First-principles data

| Formula | Space group | System | Method | Remark | Result |
|---|---|---|---|---|---|
| C18H8Se4 | P2_1/c, #14 | - | revTPSS | - | calculated smallest direct gap 1.944 eV |
| In3ScO6 | R-3, #148 | - | MACE-MPA-0 (machine-learned potential) | - | bulk modulus 149 GPa |
| Sc2Rh4Ag2B | I4/mmm, #139 | - | HSE06 hybrid DFT | doubtful: it includes the strain energy of another functional's geometry | formation energy -0.7 eV/atom |
| Ni3Cu7 | C2/m, #12 | +1% biaxial strain in the (010) plane | r2SCAN meta-GGA | - | lattice constant a 12.88 Å; lattice constant b 3.506 Å; lattice constant c 5.058 Å; density 9.227 g/cm³; mean distance to the nearest neighbour 2.493 Å; shortest distance from Ni to its first shell of neighbours 2.486 Å |
| MgIn2HfO6 | R-3 | -1% uniaxial strain along [1-100] | r2SCAN meta-GGA | doubtful | hole mass (harmonic mean over directions) 1.639 m_e |
| Be2Hg2ZnTe5 | I-4m2, #119 | - | mTASK | - | electron effective mass 0.17 m_e |
| Rb3SiTe3 | C2/m, #12 | - | SevenNet-0 (machine-learned potential) | - | volume 43 Å³/atom |
| Ba2CdSn2O7 | I4/mmm, #139 | at 10 GPa | DFT (PBEsol) | - | volume 14 Å³/atom |